| Crystal | Symmetry | Theory | Transverse speed of sound in a polycrystal [km/s] | Elastic Debye temperature [K] |
|---|---|---|---|---|
| rhombohedral CaCu3Si3GeO12 | R-3 | B3LYP | 5.476 | 874.7 |
| Ta2TiVFe2 | C2/m | DFT-r2SCAN | 2.843 | 392.3 |